Computed values

According to HSE06-D3//r²SCAN+rVV10, CO adsorbed on a free monolayer of MoS2, with one top S in 16 missing (coverage 0.72 per nm², intact) (remark: not checked against measurements; not fully relaxed) has an adsorption energy (negative if bound) of -1.19 eV.
According to RPA@PBEsol//r²SCAN+rVV10, pyridine adsorbed on bare Ge(100), with buckled dimers (p(2×2)) (coverage 0.78 per nm², intact) (remark: this method missed its lab check) has an adsorption energy (negative if bound) of -1.33 eV.
At the r²SCAN+rVV10 level, PH₃ adsorbed on OH-terminated 4H-SiC(0001), with one OH on each top Si atom (1.02 intact molecules per nm²) (remark: not checked against measurements; an idealized termination) shows an adsorption energy (negative if bound) of -0.20 eV.
According to rev-vdW-DF2//r²SCAN+rVV10, acetylacetone (enol) adsorbed on bare Si0.5Ge0.5(100), with buckled dimers (p(2×2)) (coverage 0.82 per nm², intact) (remark: the same calculation in r2SCAN+rVV10 missed its lab check; one random arrangement of the alloy) has an adsorption energy (negative if bound) of -1.63 eV.
According to RPBE-D3//r²SCAN+rVV10, CHF3 adsorbed on fluorinated α-Al2O3(0001), with 15.3 bridging F per nm² (coverage 0.73 per nm², intact) (remark: not checked against measurements) has an adsorption energy (negative if bound) of -0.16 eV.
According to HSE06-D3//r²SCAN+rVV10, Si(OEt)4 adsorbed on α-quartz SiO2(0001) with 9.7 geminal silanols per nm² (0.70 intact molecules per nm²) (remark: the same calculation in r2SCAN+rVV10 missed its lab check) has an adsorption energy (negative if bound) of -0.85 eV.
At the r²SCAN+rVV10 level, SF₆/m-ZrO₂(-111) (clean surface) (0.75 intact molecules per nm²) (remark: not checked against measurements) shows an adsorption energy (negative if bound) of -0.44 eV.
At the rev-vdW-DF2 level, adsorbed MoCl₅ on Mo(110) with preadsorbed NH at 10.7 per nm² (supercell area of 1.12 nm²) (remark: this method missed its lab check on clean surfaces; the layer rearranges into a higher form than its reference, and a lower one may exist; an adsorbed state may be short-lived) shows an adsorption energy E_ads (negative = bound) of -3.02 eV.
At the rev-vdW-DF2 level, CH3N(CH3)CHCHN(CH3)CH3 adsorbed on Co(0001) (remark: this method missed its lab check) shows an adsorption energy E_ads (negative = bound) of -1.94 eV and a formation energy E_f with respect to gaseous CH₄, NH₃ and H₂ of 4.86 eV.
According to r²SCAN+rVV10//rev-vdW-DF2, Si-terminated hexagonal MoSi₂(10-11) with adsorbed SiCl₂I₂ (remark: the same calculation in rev-vdW-DF2 missed its lab check) has an adsorption energy E_ads (negative = bound) of -0.65 eV and a formation energy with HCl(g), SiH₄(g), HI(g) and H₂(g) as reference species of -3.64 eV.
At the r²SCAN+rVV10//rev-vdW-DF2 level, adsorbed RhI₃ on the Si-terminated (011) surface of MnP-type RhSi (axis convention b < a < c) (remark: the same calculation in rev-vdW-DF2 missed its lab check) shows an adsorption energy E_ads (negative = bound) of -5.46 eV and a formation energy relative to Rh(s), HI(g) and H₂(g) of -4.33 eV.
According to RPBE-D3//r²SCAN+rVV10, atomic F adsorbed on hydroxylated hexagonal La2O3(0001), with 10.0 OH per nm² (coverage 0.83 per nm²) (remark: not checked against measurements; one of several forms of this termination; the surface is metastable, as it has a lower form) has an adsorption energy (negative if bound) of -3.14 eV and a ΔE_ads relative to ½ F₂(g) of -2.16 eV.
According to RPBE-D3//r²SCAN+rVV10, InMe3 adsorbed on hydroxylated monoclinic HfO2(-111), with 2.3 terminal OH, 2.3 bridging OH and 2.3 H2O per nm² (0.76 intact molecules per nm²) (remark: not checked against measurements; a bond of the surface opens) has an adsorption energy (negative if bound) of -0.71 eV.
According to r²SCAN+rVV10, ZrCl₄ on H-terminated diamond(100)-(2×1), one H per dimer atom (0.99 intact molecules per nm²) (remark: not checked against measurements) has an adsorption energy (negative if bound) of -0.40 eV.
At the rev-vdW-DF2//r²SCAN+rVV10 level, SiMe3Cl adsorbed on bare rutile SnO2(110) (coverage 0.78 per nm², intact) (remark: not checked against measurements; depends on the slab's thickness; at best metastable, as a reacted form is lower in r2SCAN+rVV10) shows an adsorption energy (negative if bound) of -1.05 eV.
According to HSE06-D3//r²SCAN+rVV10, SiMe4 adsorbed on β-Si3N4(0001) with 6.0 F and 6.0 NH per nm² (0.67 intact molecules per nm²) (remark: not checked against measurements) has an adsorption energy (negative if bound) of -0.42 eV.